{"compound": "InGaZnO4 (IGZO)", "space_group": "P2/m", "system": "substitutional W on the In site complexed with a missing Ga atom (W_In–v_Ga), with its cations ordered, in its lowest form at each charge", "method": "hybrid DFT (HSE06)", "remark": "not checked against measurements", "relaxation volume in charge state +2 with the Fermi level at the valence band maximum [Å^3]": 6.7, "relaxation volume (charge state +2, electron reservoir at the CBM) [Å^3]": 14.1}
{"compound": "β-Si3N4", "space_group": "P63/m", "system": "interstitial N, net spin 0 μB at charge +1 and 1 μB at charge 0", "method": "hybrid DFT (HSE06)", "ε(+1/0) − E_v [eV]": 1.17, "E_c − ε(+1/0) [eV]": 4.59}
{"compound": "a-TiO2 (4.1 OH/nm²)", "system": "reaction O-H* + Hf(NMe2)4 → O-Hf(NMe2)3* + HNMe2 (Hf(NMe2)4 = tetrakis(dimethylamido)hafnium) at a full inhibitor layer of acetylacetone (enol) (bound by Hacac + OH* → C5H7O2* + H2O; 2.0 per nm²), less one molecule per cell,, 1.46 nm² cell, gas at 10 Pa", "method": "transition-state theory on HSE06-D3(BJ)//r²SCAN+rVV10", "remark": "not checked against measurements; one patch of a glass that a learned potential made; with estimated vibrations", "k_B T² d ln k/dT for the reaction from the adsorbed state at 250 °C [eV]": 0.58, "lg(k/s⁻¹) for the reaction starting from the adsorbed state, 250 °C": 7.5, "common logarithm of the rate coefficient for the reverse process (per second) at 250 °C": 1.6, "log10 of the reaction probability at 250 °C": -0.1}
{"compound": "isolated Se⁰–Se⁰ atom pair", "system": "lowest electronic state found, head-on collision, by centre-of-mass energy", "method": "scalar-relativistic r²SCAN", "remark": "not checked against measurements", "distance of closest approach r_0 at E = 1000 eV [angstrom]": 0.608, "distance of closest approach r_0 at E = 3000 eV [angstrom]": 0.4231}